DFT results

| formula | space group | system | method | remark | result |
|---|---|---|---|---|---|
| Ru (0001), bare | - | inhibitor layer of HCOOH (bound by HCOOH → CHO2* + ½ H2), in-plane cell area 1.57 nm² | r2SCAN+rVV10 | this method missed its lab check on layers' densities and losses | mean reaction energy of the molecules added between 0 and 0.6 per nm² -1.51 eV; mean reaction energy of the molecules added between 0.6 and 1.3 per nm² -1.61 eV; mean reaction energy of the molecules added between 1.3 and 2.5 per nm² -1.69 eV; mean reaction energy of the molecules added between 2.5 and 3.2 per nm² -1.62 eV; mean reaction energy of the molecules added between 3.2 and 4.4 per nm² -1.66 eV; mean reaction energy of the molecules added between 4.4 and 5.1 per nm² -1.76 eV |
| Lu-doped InGaZnO4 (R3m, 25% of Zn sites substituted, 3.1×10²¹ cm⁻³) | - | non-SOC calculation, crystal with distinct Ga and Zn layers, ordered array of charge-neutral dopants, undoped lattice constants from r2SCAN | TASK on r2SCAN geometries | not checked against measurements | height of the Fermi level above the conduction band bottom in the undoped crystal with the same free-electron density and a uniform neutralising background 1.933 eV |
| low-density non-crystalline InGaZnO4 (mass density 5.53 g/cm³) | - | O atom (bonded to 2 Ga and 1 Zn; 3.51 Å from the defect) at interstitial H (charge -1; as H on metal; nearest metals In at 1.9 Å, In at 2.0 Å, Zn at 2.2 Å, Ga at 3.2 Å and Zn at 3.3 Å) | LAK on r2SCAN geometries | such values missed their lab check; a learned potential made the glass; usually not the lowest form at this charge | oxygen-17 quadrupolar coupling C_Q 4.95 MHz |
| MoCp(CO)3 adsorbed on Mo(110) | - | - | r2SCAN+rVV10//rev-vdW-DF2 | the same calculation in rev-vdW-DF2 missed its lab check | E_form using solid Mo and CH4, H2O and H2 gases as references 6.54 eV |
| Ga/Ta co-doped tetragonal Hf0.5Zr0.5O2 (P42/nmc) with 12.5% Ga and 12.5% Ta on the cation sites | - | zero external stress, random alloy modelled by one Hf12Zr12Ga4Ta4O64 SQS | DFT-PBEsol | not checked against measurements | smallest of the three pseudocubic lattice parameters 5.019 Å; intermediate edge length of the pseudocubic cell 5.024 Å; length of the longest pseudocubic cell edge 5.214 Å |
| H-passivated Si(100)-(2×1), each dimer atom bonded to one H | - | reaction Si-H* + SiH2(NEt2)2 → Si-SiH2(NEt2)* + HNEt2 (ligand exchange on a hydrogen-ended surface), in-plane supercell area 1.18 nm² | HSE06-D3(BJ)//r2SCAN+rVV10 | not checked against measurements; a higher saddle may lie on the way; a lower path may exist; crowded by its periodic images; the saddle covers only part of the step; the saddle may be that of another motion | activation energy with respect to the adsorbed reactant 0.86 eV; ΔE‡ measured from the infinitely separated reactants 0.07 eV; maximum uphill energy along the full pathway through desorption, from any state to any later one 0.86 eV |
| Ta(CH3)2Cl on Al-terminated Al3Ta(110) | - | - | r2SCAN+rVV10//rev-vdW-DF2 | the same calculation in rev-vdW-DF2 missed its lab check | E_form using solid Ta and CH4, HCl and H2 gases as references -0.09 eV |
| 4H-SiC | - | Sr substitutional on Si (Sr_{Si}), Wyckoff 2a site, 4-fold coordinated by C, mean neighbour distance 1.88 Å | DD-RSH-CAM | - | Sr–C nearest-neighbour bond length for charge +2 2.33 Å; off-center displacement of Sr (charge state +2) 0.05 Å; Sr–C nearest-neighbour bond length for charge +1 2.32 Å; off-center displacement of Sr (charge state +1) 0.06 Å; Sr–C nearest-neighbour bond length for charge 0 2.31 Å; off-center displacement of Sr (charge state 0) 0.20 Å |
| a-Al2O3 with an OH site density of 7.2 sites/nm² | - | reaction C3H7Cl2Si* + H* → C3H8 + Cl2Si* at a full inhibitor layer of trichloro(propyl)silane (bound by Si(nPr)Cl3 + H* → SiC3H7Cl2* + HCl; 2.7 per nm²), in-plane cell area 1.11 nm² | HSE06-D3(BJ)//r2SCAN+rVV10 | r2SCAN+rVV10 missed its lab check on layers' densities and losses; one patch of a glass that a learned potential made; the slab has a lower form | reaction energy with products adsorbed 2.43 eV; reaction energy with products at infinite separation 2.49 eV; E_des of the gaseous product 0.06 eV |
| amorphous In-Ga-Zn oxide (In:Ga:Zn = 1:3:2) | - | Ga atom (with a share of the trapped electrons; neighbours O at 1.87, 1.90 and 1.91 Å; nearest metal Zn at 2.51 Å; 3.59 Å from the defect) at an O vacancy holding one H (charge -1; as H on metal; the missing O was bonded to 2 In, 1 Ga and 1 Zn; nearest metals In at 2.0 Å, In at 2.2 Å, Ga at 2.2 Å, Zn at 2.3 Å and Ga at 3.5 Å) | HSE06 ΔSCF on r2SCAN geometries | not checked against measurements; a learned potential made the glass; metals trap two of the electrons, and in HSE06 such forms are almost never as stable as charge +1; without the cell's charged background, about 0.2 eV higher per unit of positive charge | Ga 2p core-level shift (CLS) from the mean Ga binding energy in the pristine film 0.08 eV |
| polar orthorhombic (Pca21) ZrO2 with Bi on 18.8% of the cation sites and compensating vacancies on 4.69% of the O sites | - | stress-free, one quasi-random Zr26Bi6O61 cell, single domain, axis 1 the long one and 3 along the polarization as counted from fluorite | r2SCAN+rVV10 | not checked against measurements; a more distorted form of the stress-free polar phase is lower | stiffness tensor element c11 274 GPa; stiffness tensor element c22 270 GPa; stiffness tensor element c33 301 GPa; stiffness tensor element c23 108 GPa; stiffness tensor element c13 86 GPa; stiffness tensor element c12 100 GPa |
| model native oxide of Mo: a-MoO3, 4.1 OH nm⁻² | - | H2O adsorbed on a full inhibitor layer of acetylacetone (enol) (bound by Hacac + OH* → C5H7O2* + H2O; 4.1 per nm²), in-plane cell area 1.46 nm² | HSE06-D3(BJ)//r2SCAN+rVV10 | r2SCAN+rVV10 missed its lab check on layers' densities and losses; includes a rearrangement of the surface; one patch of a glass that a learned potential made; the inhibitor has turned some surface atoms into loose molecules, and may etch | molecular E_ads, negative for exothermic adsorption -0.98 eV |
| wurtzite AlN | #186 | H interstitial (H_{i}), at the energy minimum of the migration path | DFT-HSE06 | not checked against measurements | relaxation volume ΔV_rel of the -1 charge state, Fermi energy at the valence band edge 4.0 Å³; Ω_rel for q = -1 with EF at the conduction-band minimum -3.0 Å³ |
| the gas-phase dissociation Hf(SiMe3)(OMe)3 → Hf(OMe)3 + SiMe3 | - | - | PBE0-D3(BJ)//ωB97X-D3(BJ) | not checked against measurements | BDE at 0 K 2.72 eV |
| F on O's site in amorphous In-Ga oxide (In:Ga = 3:1) | - | at an O site originally bonded to Ga at 1.81 Å, Ga at 1.99 Å, In at 2.10 Å | HISS | a learned potential made the glass; not checked against measurements; one site in one model | ΔE for filling V_O with ½F2 (q = 0 → +1, EF = E_CBM, negative if favorable) -4.40 eV; ΔE for filling V_O with ½F2 (q = +2 → +1, EF = E_CBM, negative if favorable) -4.62 eV |
| one Al atom on free-standing graphene with a divacancy whose 4 rim atoms are replaced by O | - | - | RPBE on r2SCAN+rVV10 geometries | the same calculation in r2SCAN+rVV10 missed its lab check | binding energy at the most stable site, relative to the free atom (positive = bound) 1.16 eV; ΔETS for atom permeation, referenced to the gas-phase atom 0.33 eV; energy at the global minimum site vs. adatom on the pristine sheet -0.51 eV; saddle-point energy for permeation through the sheet, relative to an adatom on the pristine sheet 0.98 eV |
| the gas-phase dissociation SeCl(NEtMe) → Se(NEtMe) + Cl | - | - | r2SCAN-D4//ωB97X-D3(BJ) | not checked against measurements | BDE at 0 K 2.58 eV |
| amorphous carbon-doped silicon oxide (SiCOH) with a methyl/Si molar ratio of unity (represented by Si22C22O33H66) | - | one Ne atom, guest in the most stable position of one cell, its centre 2.37 Å from the nearest atom of the empty glass, nearest guest–host pair Ne–H at 2.54 Å | r2SCAN+rVV10 | not checked against measurements; the glass is a bond-switching model | incorporation energy E_inc (free-gas reference, negative means bound) -0.12 eV; zero-point energy correction to the solution energy 0.01 eV |
| O3/W(110), clean surface | - | coverage 0.88 per nm², reacted: split into 3 × O (on W), 2 O-O bonds opened | r2SCAN+rVV10 | - | nonlocal dispersion contribution to the adsorption energy -0.31 eV |
| Hf-substituted Ruddlesden-Popper Sr3Ti2O7 (2 Hf on Ti sites per 2 f.u.) | - | lowest arrangement found, stress-free, space group Cc, the ideal Ruddlesden-Popper cell's axes a ≤ b | DFT (LDA) | the same calculation in r2SCAN+rVV10 missed its lab check; the cell is polar, so this may be a frozen ferroelectric's response | polar soft-mode frequency ωSM along a 117 1/cm; frequency of the soft mode polarized along b 117 1/cm; soft-mode frequency along the c axis 221 1/cm; Δε_soft/ε_ion along a 0.15; soft-mode share of the b-axis lattice permittivity 0.15; fraction of the c-axis ionic permittivity due to the soft mode 0.14 |
| Zn at the coincidence interface of Mo(110) with Al-terminated α-Al2O3(0001) | - | one solute atom per 0.77 nm², matched at 11:4 surface cells, rotated by 7.1°, Al2O3 strained by 2.4% and -3.9% | DFT-r2SCAN | this method missed its lab check; an idealized interface, with no sites tried inside the Al2O3; the cell's two interfaces act on each other across the thin layer | change in Griffith work of interfacial separation per solute atom (Rice-Wang, negative if embrittling), solute on the molybdenum fracture surface -0.45 eV; Δ(2γ_int), solute on the Mo fracture surface -0.09 J/m^2 |
| complexation of aqueous [MoO2(C2H3O2)(OH)(H2O)2] by C2H4O2 to form [MoO2(C2H3O2)(C2H4O2)(OH)(H2O)] with loss of H2O | - | ligand, in any protonation state: acetate | ωB97M-V/SMD//B3LYP-D4 with 12 explicit outer waters | not checked against measurements, and ωB97M-V/SMD's mean absolute error on binding constants is 1.8 log units | log_10 K (25 °C) -1.8; standard reaction free energy ΔG° at 25 °C 10.2 kJ mol⁻¹ |
| tetragonal TiAl intermetallic | #123 | L10 structure, in tension along [001], other stresses relaxed | DFT-r2SCAN | past the first instability in r2SCAN | tensile stress (true) at 20% extension 23.3 GPa; tensile stress (true) at 22.5% extension 25.5 GPa; tensile stress (true) at 25% extension 27.3 GPa; tensile stress (true) at 27.5% extension 28.7 GPa; tensile stress (true) at 30% extension 29.8 GPa; tensile stress (true) at 32.5% extension 30.5 GPa |
| zinc-blende Si0.5Ge0.5 | #216 | vacant Si site (Va_{Si}), an ordered alloy, charge -3, spin 1/2, about C2v symmetry, nucleus: Ge with 4 Si at 2.40 to 2.41 Å, 4.16 Å from the atom with the most spin, mean of 4 alike | r2SCAN on HSE06 geometries | the isotropic part lacks core polarization | isotropic hyperfine coupling A_iso of the ⁷³Ge nucleus -6.67 MHz; anisotropic ⁷³Ge hyperfine coupling constant b (A∥ = a + 2b) -1.03 MHz |